Simulation summary

In3GaBi (P2_1/m, #11); r2SCAN+rVV10; real relative permittivity (n² − k²) at 633 nm: -28; imaginary relative permittivity (2nk) at 633 nm: 37
MgZn4Bi (F-43m, #216); r²SCAN; real relative permittivity (n² − k²) at 633 nm: -36; imaginary relative permittivity (2nk) at 633 nm: 26
LaRh6Sn3Si (P-6m2, #187); r²SCAN; real relative permittivity (n² − k²) at 633 nm: 1.0; imaginary relative permittivity (2nk) at 633 nm: 20
Sc2HfSi2 (P4/mbm, #127); r²SCAN; real relative permittivity (n² − k²) at 633 nm: 5.2; imaginary relative permittivity (2nk) at 633 nm: 16
ScHfInAl (P4mm, #99); r²SCAN; real relative permittivity (n² − k²) at 633 nm: 1.3; imaginary relative permittivity (2nk) at 633 nm: 16
MgAl3Ge3 (R-3); r²SCAN; real relative permittivity (n² − k²) at 633 nm: 14; imaginary relative permittivity (2nk) at 633 nm: 6.6
MgCu2Ga4 (C2/m); r²SCAN; real relative permittivity (n² − k²) at 633 nm: -23; imaginary relative permittivity (2nk) at 633 nm: 35
Zr6AlSn (P4/mmm); r²SCAN; real relative permittivity (n² − k²) at 633 nm: -1.1; imaginary relative permittivity (2nk) at 633 nm: 20
HfPdCuSi2 (I-4m2, #119); r²SCAN; real relative permittivity (n² − k²) at 633 nm: 7.8; imaginary relative permittivity (2nk) at 633 nm: 20
La3TaPd12 (P4/mmm); r²SCAN; real relative permittivity (n² − k²) at 633 nm: 16; imaginary relative permittivity (2nk) at 633 nm: 24
LiB (P6_3/mmc, #194); r²SCAN; real relative permittivity (n² − k²) at 633 nm: -11; imaginary relative permittivity (2nk) at 633 nm: 7.1
NbCo2Zn (Fm-3m, #225); r²SCAN; real relative permittivity (n² − k²) at 633 nm: 15; imaginary relative permittivity (2nk) at 633 nm: 30